At the PBE+D3(BJ) level, AlAg (P4/mmm, #123) (remark: doubtful) shows an enthalpy of mixing ΔH$_{mix}$ with respect to pure Fm$\bar{3}$m aluminum and Fm$\bar{3}$m silver of -6.369 meV atom⁻¹.